Computed values

Calculations on the gas-phase dissociation MeC≡CMe → CH3CC + CH3 (parent molecule: 2-butyne) with r²SCAN-D4//ωB97X-D3(BJ) (remark: not checked against measurements) yield a bond dissociation energy at 0 K of 5.14 eV. With PBE0-D3(BJ)//ωB97X-D3(BJ), we obtain for the gas-phase dissociation Bi(NH2) → Bi + NH2 (remark: not checked against measurements) a bond dissociation energy at 0 K of 2.03 eV.